Calculated properties

Crystal & Symmetry & Case & Theory & Remark & ΔE$_{f}$ [eV] \\
\hline
TaNbP2 & Pc & neutral Ta-on-P antisite (site 2 of 2), 32-atom cell, from the pure elements & PBEsol & - & 5.67 \\
La2CdZnAs2O2 & P-4m2 & neutral La vacancy, 32-atom cell, from the pure elements & GAM & doubtful: it includes the strain energy of another functional's geometry & 6.30 \\
SrMgAl$_{3}$ & I$\bar{4}$m2 & neutral aluminum interstitial (Al$_{\mathrm{i}}$), 45-atom cell, from the pure elements & r2SCAN-L & doubtful: it includes the strain energy of another functional's geometry & 1.99 \\
Sr2ZnGa4Al3 & P-4m2 & neutral Sr vacancy, 30-atom cell, from the pure elements & WC & doubtful: it includes the strain energy of another functional's geometry & 3.38 \\
PdCuSn4 & Fmmm & neutral Pd-on-Cu antisite, 24-atom cell, from the pure elements & r2SCAN & - & -1.30 \\
Nb$_{5}$SnGe$_{2}$ & Fmmm & neutral niobium-on-tin antisite (NbSn), 32-atom cell, from the pure elements & PBEsol & - & 2.21 \\
In2AlP2As & P3m1 & neutral Al-on-In antisite (site 3 of 4), 48-atom cell, from the pure elements & rMS-RPBEl & doubtful: it includes the strain energy of another functional's geometry & -0.90 \\
Li$_{14}$P$_{2}$N$_{6}$O$_{3}$ & P$\bar{3}$ & neutral nitrogen monovacancy (VN), 25-atom cell, from the pure elements & PBEsol+D3(BJ) & doubtful: it includes the strain energy of another functional's geometry & 4.40 \\
MoI$_{3}$ & Pmmn & neutral iodine monovacancy (VI) (site 3 of 4), 32-atom cell, Mo-rich & MACE-MPA-0 (machine-learned potential) & doubtful: it includes the strain energy of another functional's geometry & 1.58 \\
RbEuO$_{2}$ & R$\bar{3}$m & neutral europium monovacancy (VEu), 28-atom cell, from the pure elements & HSE06 & doubtful: it includes the strain energy of another functional's geometry & 12.29 \\
ordered W$_{0.75}$Mo$_{0.25}$ & P4/mmm & neutral oxygen interstitial (O$_{\mathrm{i}}$), 32-atom cell, from the pure elements & r2SCAN+D3(BJ)-ATM & - & 0.50 \\
Au$_{2}$AgZn & P4/mmm & neutral silver-on-gold antisite (AgAu), 32-atom cell, from the pure elements & SevenNet-0 (machine-learned potential) & - & 0.19 \\
ordered NaNbSe$_{1.5}$S$_{0.5}$ & P3m1 & neutral sulfur interstitial (S$_{\mathrm{i}}$), 32-atom cell, from the pure elements & HSE06 & - & 1.91 \\
Y4Ir4Ga & C2/m & neutral Ga-on-Ir antisite (10-fold site), 27-atom cell, from the pure elements & TM & doubtful: it includes the strain energy of another functional's geometry & 0.42 \\
Mo2CoAl9 & P1 & neutral Al vacancy (site 2 of 5), 36-atom cell, from the pure elements & PET-OMat-S (machine-learned potential) & - & 1.67 \\
Ca$_{2}$RhAl$_{3}$ & R$\bar{3}$m & neutral rhodium-on-aluminum antisite (RhAl), 24-atom cell, from the pure elements & BLYP & doubtful: it includes the strain energy of another functional's geometry & -0.90 \\
CaPdPtGe$_{2}$ & I$\bar{4}$m2 & neutral platinum monovacancy (VPt), 25-atom cell, from the pure elements & WC & doubtful: it includes the strain energy of another functional's geometry & 1.31 \\
ThFe4P12 & Im-3 & neutral P vacancy, 34-atom cell, from the pure elements & TPSS & doubtful: it includes the strain energy of another functional's geometry & 3.86 \\
VMnAl$_{2}$ & P4/mmm & neutral manganese-on-vanadium antisite (Mn$_{\mathrm{V}}$), 32-atom cell, from the pure elements & r2SCAN & doubtful & 0.16 \\
Sr$_{3}$Mg$_{2}$Au$_{4}$Ga$_{2}$ & P$\bar{3}$m1 & neutral gold monovacancy (VAu) (4-fold site), 33-atom cell, from the pure elements & r2SCAN & - & 1.66 \\
Ga$_{2}$AlP$_{3}$ & Pm & neutral aluminum monovacancy (VAl) (site 1 of 2), 24-atom cell, from the pure elements & PBEsol & doubtful & 4.68 \\
Li3IrO4 & P-1 & neutral O vacancy (next to 1 Ir and 5 Li), 32-atom cell, from the pure elements & SevenNet-0 (machine-learned potential) & - & 2.15 \\
tetragonal InFeMn$_{2}$N & P4/mmm & neutral Fe on the In site (Fe$_{In}$), 30-atom supercell, elemental reference states & r2SCAN & - & -0.39 \\
Nb2RhCo & P4/mmm & neutral Nb-on-Co antisite, 32-atom cell, from the pure elements & HSE06 & doubtful: it includes the strain energy of another functional's geometry & -0.06 \\
LaZnAl & Imm2 & neutral Zn-on-La antisite (site 1 of 2), 24-atom cell, from the pure elements & PBEsol & - & 1.95 \\
InGaAlN3 & P3m1 & neutral Al-on-Ga antisite, 24-atom cell, from the pure elements & r2SCAN & - & -1.90 \\
Ca$_{2}$LaAgF$_{8}$ & I4/mmm & neutral calcium monovacancy (VCa), 24-atom cell, from the pure elements & HSE06 & doubtful: it includes the strain energy of another functional's geometry & 10.84 \\
Hf$_{2}$NbAl & P4/mmm & neutral hafnium monovacancy (VHf), 32-atom cell, from the pure elements & PET-MAD-S 1.6 (machine-learned potential) & - & 3.03 \\
RaHfS$_{3}$ & Amm2 & neutral oxygen interstitial (O$_{\mathrm{i}}$), 30-atom cell, from the pure elements & SCAN+rVV10 & doubtful: it includes the strain energy of another functional's geometry & -1.28 \\
In$_{6}$TeS$_{2}$Se$_{3}$ & Cm & neutral indium monovacancy (VIn) (site 2 of 6), 36-atom cell, from the pure elements & PET-OMAD-S+D3(BJ) (machine-learned potential) & - & 1.68 \\
Ca2Pd4AgSb3 & P-4m2 & neutral Pd-on-Sb antisite (4-fold site), 30-atom cell, from the pure elements & PET-MAD-S 1.6 (machine-learned potential) & - & 1.39 \\
Cu$_{2}$ZrSTe$_{2}$ & P$\bar{1}$ & neutral tellurium monovacancy (VTe) (4-fold site), 24-atom cell, from the pure elements & LDA & doubtful: it includes the strain energy of another functional's geometry & 3.60 \\